Computed values

| compound | system | functional | remark | result |
|---|---|---|---|---|
| (2×2)-O/Ru(0001) (0.25 ML, hcp hollow) | C atom (in C7H5O2Ru; bonded to H, 2 C and Ru; one of 5 alike) of reacted RuCpEt(CO)2 (split into C7H5O2Ru (on Ru) and C2H5 (on Ru)), surface concentration Γ = 0.99 nm⁻² | PBEsol ΔSCF on r2SCAN+rVV10 geometries | its lab check passed, but had no case like this; other products may be lower | E$_{B}$(C 1s) (E$_{F}$ = 0, calibrated to one experimental line) 284.77 eV |
| β-Si$_{3}$N$_{4}$(0001) slab terminated by 6.0 NH$_{2}$ and 6.0 NH per square nanometer of surface | C atom (bonded to H, O and 2 C; one of 4 alike) of intact adsorbed Ti(OiPr)4, surface concentration Γ = 0.67 nm⁻² | HSE06 ΔSCF on r2SCAN+rVV10 geometries | its lab check passed, but had no case like this | carbon 1s ionisation energy referred to the adsorbate-free surface's vacuum level after calibration against a single measured line 290.46 eV |
| α-cristobalite SiO2(101) with 4.9 single silanols per nm² | C atom (in C6H17HfN2; bonded to 3 H and N; 3.9 Å above the adsorbate-free surface's top heavy atom) of the adsorbed product of the step O-Hf(NEtMe)3* + H2 → O-HfH(NEtMe)2* + HNEtMe (earlier: Hf(NEtMe)4 binds at O-H and loses NEtMe as HNEtMe), coverage 0.61 per nm² | HSE06 ΔSCF on r2SCAN+rVV10 geometries | its lab check passed, but had no case like this; the product may have lower forms | carbon 1s ionisation energy referred to the adsorbate-free surface's vacuum level after calibration against a single measured line 290.70 eV |
| gaseous hexafluorobutadiene (C4F6) | C atom (bonded to 2 F and C; one of 2 alike), single molecule in vacuum | PBEsol ΔSCF on r2SCAN+rVV10 geometries | - | C 1s binding energy (referenced to the vacuum level, calibrated to one measured line) 295.97 eV; C 1s binding energy shift relative to C bonded to 4 H in gas-phase CH$_{4}$ 5.13 eV |
| OH-terminated amorphous Al$_{2}$O$_{3}$ (7.2 OH nm⁻²) | C atom (bonded to 3 H and Si; one of 3 alike) of intact adsorbed SiMe3F, surface concentration Γ = 0.90 nm⁻² | r2SCAN ΔSCF on r2SCAN+rVV10 geometries | its lab check passed, but had no case like this; one small patch, and a learned potential made the glass; the surface is metastable, as it has a lower form | carbon 1s ionisation energy referred to the adsorbate-free surface's vacuum level after calibration against a single measured line 289.95 eV |
| Ir(111)-(2×2) with 0.25 ML of O in fcc sites | C atom (in CO; bonded to O, and to Ir of the surface) of reacted CoCp(CO)2 (split into C6H5CoO (on Ir) and CO (on Ir)), surface concentration Γ = 0.98 nm⁻² | PBEsol ΔSCF on r2SCAN+rVV10 geometries | its lab check passed, but had no case like this; other products may be lower | E$_{B}$(C 1s) (E$_{F}$ = 0, calibrated to one experimental line) 286.20 eV |
| gaseous isopropoxodimethylindium (InMe2(OiPr)) | C atom (bonded to 3 H and C; one of 2 alike), single molecule in vacuum | RPBE ΔSCF on r2SCAN+rVV10 geometries | its lab check passed, but lacked some of these elements | C 1s binding energy (referenced to the vacuum level, calibrated to one measured line) 289.85 eV; C 1s binding energy shift relative to C bonded to 4 H in gas-phase CH$_{4}$ -0.99 eV |
| gaseous bis(bis(trimethylsilyl)amido)germanium (Ge(hmds)2) | C atom (bonded to 3 H and Si; one of 12 alike), isolated molecule | r2SCAN ΔSCF on r2SCAN+rVV10 geometries | - | C 1s binding energy (referenced to the vacuum level, calibrated to one measured line) 289.36 eV; C 1s binding energy shift relative to C bonded to 4 H in gas-phase CH$_{4}$ -1.49 eV; C 1s CLS in the initial-state approximation, relative to C bonded to 4 H in an isolated CH$_{4}$ molecule -0.25 eV; screening term in ΔE$_{B}$(C 1s) relative to C bound to 4 H in CH$_{4}$(g) -1.24 eV |
| clean (110) surface of molybdenum | C atom (bonded to 3 H and C; one of 4 alike) of intact adsorbed Si(OEt)4, surface concentration Γ = 0.89 nm⁻² | RPBE ΔSCF on r2SCAN+rVV10 geometries | its lab check passed, but had no case like this; partly dissociated, with a bond stretched by over 18%; the hole is probably overscreened in this small cell; a charge-transfer final state, so the main line may lie higher | E$_{B}$(C 1s) (E$_{F}$ = 0, calibrated to one experimental line) 285.73 eV |
| clean RuAl(110) surface | C atom (in C4H9S; bonded to 2 H and 2 C; one of 2 alike) of reacted BuSH (split into C4H9S (on Ru) and H (on Ru)), surface concentration Γ = 1.00 nm⁻² | RPBE ΔSCF on r2SCAN+rVV10 geometries | its lab check passed, but had no case like this; other products may be lower | E$_{B}$(C 1s) (E$_{F}$ = 0, calibrated to one experimental line) 284.72 eV |
| clean amorphous InGaZnO$_{4}$ surface | C atom (bonded to 2 H and C, and to Ga of the surface) of intact adsorbed (3-dimethylaminopropyl)dimethylindium, surface concentration Γ = 0.86 nm⁻² | HSE06 ΔSCF on r2SCAN+rVV10 geometries | its lab check passed, but had no case like this; one small patch, and a learned potential made the glass; partly dissociated, with a bond stretched by over 18%; at best metastable, as a reacted form is lower | carbon 1s ionisation energy referred to the adsorbate-free surface's vacuum level after calibration against a single measured line 289.35 eV |
| clean (111) surface of rhodium | C atom (bonded to 3 H and O) of intact adsorbed MeOH, surface concentration Γ = 1.01 nm⁻² | PBEsol ΔSCF on r2SCAN+rVV10 geometries | - | E$_{B}$(C 1s) (E$_{F}$ = 0, calibrated to one experimental line) 285.93 eV |
| gaseous bis(ethylcyclopentadienyl)ruthenium (Ru(EtCp)2) | C atom (bonded to H, 2 C and Ru; the lower in binding energy of 2 such; one of 4 alike), single molecule in vacuum | r2SCAN ΔSCF on r2SCAN+rVV10 geometries | its lab check passed, but lacked some of these elements | C 1s binding energy (referenced to the vacuum level, calibrated to one measured line) 289.76 eV; C 1s binding energy shift relative to C bonded to 4 H in gas-phase CH$_{4}$ -1.08 eV; C 1s CLS in the initial-state approximation, relative to C bonded to 4 H in an isolated CH$_{4}$ molecule 0.74 eV; screening term in ΔE$_{B}$(C 1s) relative to C bound to 4 H in CH$_{4}$(g) -1.82 eV |
| bare Ta(110) | C atom (in C8H10O2Ru; bonded to O and Ru, and to 3 Ta of the surface; one of 2 alike) of the adsorbed product of the step Ru(dmbd)(CO)3 → Ru(dmbd)(CO)2* + CO* (dmbd = 2,3-dimethylbutadiene), coverage 0.81 per nm² | PBEsol ΔSCF on r2SCAN+rVV10 geometries | its lab check passed, but had no case like this; the product may have lower forms | E$_{B}$(C 1s) (E$_{F}$ = 0, calibrated to one experimental line) 284.66 eV |
| clean NiAl(110) surface | C atom (bonded to 2 H, C and Ga; C-C 1.52 Å, C-Ga 2.10 Å; one of 2 alike) of intact adsorbed GaEt3, surface concentration Γ = 1.08 nm⁻² | PBEsol ΔSCF on r2SCAN+rVV10 geometries | its lab check passed, but had no case like this; at best metastable, as a reacted form is lower | E$_{B}$(C 1s) (E$_{F}$ = 0, calibrated to one experimental line) 283.46 eV |
| bare W(110) | C atom (in CH3; bonded to 3 H, and to 3 W of the surface; one of 2 alike) of reacted HfCp2Me2 (split into C10H10Hf (on W) and 2 × CH3 (on W)), coverage 0.88 per nm² | r2SCAN ΔSCF on r2SCAN+rVV10 geometries | its lab check passed, but had no case like this; other products may be lower | E$_{B}$(C 1s) (E$_{F}$ = 0, calibrated to one experimental line) 284.37 eV |
| clean MgO(100) surface | C atom (bonded to 2 H, N and C; one of 4 alike) of intact adsorbed Zr(NEtMe)4, surface concentration Γ = 0.71 nm⁻² | HSE06 ΔSCF on r2SCAN+rVV10 geometries | its lab check passed, but had no case like this | carbon 1s ionisation energy referred to the adsorbate-free surface's vacuum level after calibration against a single measured line 290.13 eV |
| amorphous HfO2 with 6.7 OH per nm² | C atom (bonded to 2 C and S) of intact adsorbed PhSH, coverage 0.84 per nm² | PBEsol ΔSCF on r2SCAN+rVV10 geometries | its lab check passed, but had no case like this; one small patch, and a learned potential made the glass | carbon 1s ionisation energy referred to the adsorbate-free surface's vacuum level after calibration against a single measured line 290.49 eV |
| gaseous pivalic acid (tBuCOOH) | C atom (bonded to 4 C), isolated molecule | PBEsol ΔSCF on r2SCAN+rVV10 geometries | - | C 1s binding energy (referenced to the vacuum level, calibrated to one measured line) 291.41 eV; C 1s binding energy shift relative to C bonded to 4 H in gas-phase CH$_{4}$ 0.57 eV |
| H-terminated Si(100)-(2×1) (one H per dimer atom) | C atom (in C4H10AlO; bonded to 3 H and Al) of the adsorbed product of the step Si-H* + AlMe2(OiPr) → Si-AlMe(OiPr)* + CH4, surface concentration Γ = 0.85 nm⁻² | HSE06 ΔSCF on r2SCAN+rVV10 geometries | its lab check passed, but had no case like this; the product may have lower forms | carbon 1s ionisation energy referred to the adsorbate-free surface's vacuum level after calibration against a single measured line 288.40 eV |
| gaseous cyclopentadiene (CpH) | C atom (bonded to H and 2 C; C-C 1.35 to 1.46 Å; one of 2 alike), isolated molecule | PBEsol ΔSCF on r2SCAN+rVV10 geometries | - | C 1s binding energy (referenced to the vacuum level, calibrated to one measured line) 290.41 eV; C 1s binding energy shift relative to C bonded to 4 H in gas-phase CH$_{4}$ -0.43 eV |
| bare Pnma-NiSi(010) (shortest cell edge along b) | C atom (bonded to H, 2 C and Pt) of intact adsorbed Pt(MeCp)Me3, surface concentration Γ = 0.89 nm⁻² | RPBE ΔSCF on r2SCAN+rVV10 geometries | its lab check passed, but had no case like this; the thin slab distorts; the surface is metastable, as it has a lower form; partly dissociated, with a bond stretched by over 18%; at best metastable, as a reacted form is lower | E$_{B}$(C 1s) (E$_{F}$ = 0, calibrated to one experimental line) 284.29 eV |
| gaseous bis(1-dimethylamino-2-methyl-2-propoxo)tin (Sn(dmamp)2) | C atom (bonded to 3 H and N; one of 4 alike), isolated molecule | RPBE ΔSCF on r2SCAN+rVV10 geometries | - | C 1s binding energy (referenced to the vacuum level, calibrated to one measured line) 290.86 eV; C 1s binding energy shift relative to C bonded to 4 H in gas-phase CH$_{4}$ 0.02 eV |
| clean, distorted cubic TaN(100) surface | C atom (in C3H5O2; bonded to 2 O and C) of reacted EtCOOH (split into C3H5O2 (on Ta) and H (on Ta)), surface concentration Γ = 0.65 nm⁻² | PBEsol ΔSCF on r2SCAN+rVV10 geometries | its lab check passed, but had no case like this; the thin slab distorts; the surface is metastable, as it has a lower form; the slab is probably too thin, so it may be 0.4 eV off; other products may be lower | E$_{B}$(C 1s) (E$_{F}$ = 0, calibrated to one experimental line) 287.54 eV |